Within PBE, trigonal GaBaNaF6 (P312, trigonal) (remark: without LO-TO splitting) is found to have a top optical phonon of 496 cm-1.
rhombohedral Al4Ni2RhRu (R-3m, rhombohedral) was studied in SevenNet-0 (machine-learned potential), where its volume equals 12.9 Å³/atom.
Within LDA, Ta3SnS8 (Imm2) is found to have a volume of 18.6 Å³/atom.
Within r2SCAN, rhombohedral VAlGe2 (R3m, rhombohedral) is found to have a density of states within about 0.2 eV of the Fermi level of 0.697 states/eV per atom and a mean Fermi velocity of 4.594 10⁵ m/s.